First-principles data

Calculations on CO₂ (Pnma, orthorhombic) with r2SCAN+rVV10 yield an average electron effective mass of 0.74 mₑ.
Calculations on Ga₅N₃O₃ (Pmm2, orthorhombic) (on the lattice of Al5N3O3) with HSE yield a calculated energy gap of 3.5 eV.